Calculated properties

amorphous SiO2 with 4.1 OH per nm², (cyclopentadienyl)tris(dimethylamido)hafnium adsorbed on a full inhibitor layer of butanoic acid (bound by nPrCOOH + OH* → C4H7O2* + H2O; 3.4 per nm²), less one molecule per cell,, 1.45 nm² cell, gas at 10 Pa
functional: transition-state theory on ωB97M-V//r²SCAN+rVV10
remark: not checked against measurements; one patch of a glass that a learned potential made; the slab has a lower form; with estimated vibrations
log10 of the equilibrium fractional coverage by the intact molecule, ignoring reactions (250 °C): -3.5